t-Hf$_{0.5}$Zr$_{0.5}$O$_2$ (100) slab in vacuum (P42/nmc, 8 cation layers), indexing basis (a, b, c) = (3.6, 3.6, 5.2) Å, interleaved Hf and Zr planes, ε$_∥$ = +3% (biaxial), both faces bare; one-shot HSE06 on r2SCAN+rVV10 orbitals and geometries (remark: not checked against measurements; it may have no barrier to the lower form; only metastable; the k-mesh can miss a band edge); electron affinity measured from the bulk E$_C$ to the mean of the two surface vacuum levels: 1.72 eV
t-ZrO$_2$ (112) slab in vacuum (P42/nmc, 8 cation layers), orientation given for a 3.6 × 3.6 × 5.2 Å bulk cell, each surface carrying 1 adsorbed H$_2$O per 37 Å²; r2SCAN+rVV10 (remark: not checked against measurements; it may have no barrier to the lower form; sensitive to the arrangement of H; only metastable; the k-mesh can miss a band edge); electron affinity measured from the bulk E$_C$ to the mean of the two surface vacuum levels: 3.09 eV
slab model of the antipolar orthorhombic Pbca HfO$_2$ (010) surface (free-standing, 6 cation layers), orientation given for a 10.0 × 5.2 × 5.0 Å bulk cell, each surface carrying 2 adsorbed H$_2$O per 50 Å²; r2SCAN+rVV10 (remark: not checked against measurements; sensitive to the arrangement of H; the k-mesh can miss a band edge); electron affinity measured from the bulk E$_C$ to the mean of the two surface vacuum levels: 2.29 eV
isolated TiO$_2$(112) slab of 6 cation layers cleaved from bulk anatase (I41/amd), 1 O per face in a 29 Å² surface unit cell, each replaced with 2 F; r2SCAN+rVV10 (remark: not checked against measurements; the k-mesh can miss a band edge); electron affinity measured from the bulk E$_C$ to the mean of the two surface vacuum levels: 6.24 eV